crystal  symmetry  case  expt.  functional  remark  result
Cr2PdTe6  P-31m  sheet, 1 layer  -  rVV10  -  cleaving energy 0.56 J/m^2
half-Heusler MgPdSb  F-43m  (110) surface, 11.1 Å film  -  r2SCAN  -  average nearest-neighbour interatomic distance 2.655 Å; vertical distance between the film's topmost and bottommost nuclei 9.037 Å; minimum distance between any two atoms 2.583 Å
Ni$_{2}$Au$_{3}$CuSn$_{6}$ intermetallic  P$\bar{3}$1m, trigonal  (11$\bar{2}$0) facet, 10.7 Å film  -  AM05  doubtful  density of states within about 0.2 eV of the Fermi energy 0.557 states/eV per atom
Rh$_{3}$Si (rhodium silicide)  I4/mcm, tetragonal  -  -  r2SCAN  -  density of states within about 0.4 eV of the Fermi energy 0.800 states/eV per atom
SnSi6C  Cm  (010) surface, 9.1 Å film  -  PBEsol  -  electron work function 4.71 eV
Na2ZnGeO4  Pc  S substituting for O (site 1 of 4), 1 in 16  -  DD-r²SCANH  -  computed widest DOS gap near the Fermi level E$_{F}$ 5.715 eV; computed gap between the highest occupied and lowest unoccupied levels 5.715 eV
MoWSe$_{3}$Te  P$\bar{3}$m1, trigonal  -  -  MN15  -  computed widest DOS gap near the Fermi level E$_{F}$ 2.604 eV; computed gap between the highest occupied and lowest unoccupied levels 2.604 eV
HfSnS2Te2  P2/m  sheet, 1 layer  -  rev-vdW-DF2  -  enthalpy of formation -0.63 eV atom⁻¹
Ti$_{2}$CSb  R$\bar{3}$m, rhombohedral  (11$\bar{2}$0) facet, 4.8 Å film  -  PBEsol  -  E$_{surf}$ 2.02 J/m^2
2H-NbSe2  P63/mmc  Te substituting for Nb, 1 in 8  -  r²SCAN+D3(BJ)  -  energy of substitution 4.13 eV
Y3Si2  P4/mbm  neutral He interstitial, 30-atom cell  -  r²SCAN+rVV10  -  density of states within about 0.4 eV of the Fermi energy 0.751 states/eV per atom
SrPtGa$_{3}$ intermetallic  Cmcm, orthorhombic  -  -  PBEsol  -  lowest optical phonon frequency at Γ (imaginary shown as negative) 61.15 cm-1
trigonal GeSb$_{4}$Te$_{7}$  -  $\mathrm{Cu_{Sb}}$ (site 1 of 2), 8.33% Cu  GeSb4Te7 (amorphous): optical gap = 0.5 eV (film, optical transmission)  HSE06  -  computed widest DOS gap near the Fermi level E$_{F}$ 0.599 eV; computed gap between the highest occupied and lowest unoccupied levels 0.000 eV
TeO2  Ima2  (010) surface, 13.1 Å film  -  LDA  doubtful: it includes the strain energy of another functional's geometry  E$_{surf}$ 0.55 J/m^2
ScZrBi intermetallic  -  (001)-oriented film, about 8 Å thick (on the ordered crystal's own axes), with Hf for the outermost Sc  -  HSE06  -  electron work function 3.44 eV
Ta$_{2}$Pd$_{3}$ intermetallic  I4/mmm, tetragonal  (110) facet, 7.9 Å film  -  PBEsol  -  E$_{surf}$ 2.48 J/m^2
Mg2ZnS3  Cc  Sb substituting for Mg (site 2 of 2), 1 in 12  -  PBEsol  doubtful  computed widest DOS gap near the Fermi level E$_{F}$ 0.881 eV
Li$_{2}$SiGe$_{3}$As$_{6}$  P1, triclinic  -  -  PBEsol  -  enthalpy of formation -0.13 eV atom⁻¹
Mg$_{6}$Rh$_{2}$Pd intermetallic  P$\bar{3}$m1, trigonal  (10$\bar{1}$0) facet, 7.8 Å film  -  MS-B86bl  -  density of states within about 0.2 eV of the Fermi energy 0.410 states/eV per atom
VFe$_{2}$Pt$_{6}$ intermetallic  Fmmm, orthorhombic  -  -  r2SCAN  doubtful  total magnetic moment per atom 0.67 μB per atom
chalcopyrite-type ZnSiP$_{2}$  -  $\mathrm{Hf_{Zn}}$, 1 in 8  -  PBEsol+SOC  doubtful  net magnetic moment of the simulation cell (spin only) 0.294 μ_B; highest spin moment of any atom 0.101 μ_B; maximum on-site orbital magnetic moment (absolute value) 0.025 μ_B
CaPtGa$_{2}$ intermetallic  -  (010)-oriented film, about 10 Å thick, with Ba for the outermost Ca  -  PBEsol+SOC  doubtful  density of states within about 0.2 eV of the Fermi energy 0.503 states/eV per atom
VRh$_{2}$Ga intermetallic  P4/mmm, tetragonal  neutral $\mathrm{Va_{Ga}}$, 32-atom cell  -  PBEsol  -  density of states within about 0.4 eV of the Fermi energy 0.757 states/eV per atom
Ca$_{2}$Sr$_{2}$SO$_{3}$  Imm2, orthorhombic  -  -  LMBJ  -  hole conductivity effective mass (directional harmonic mean) 1.583 m_0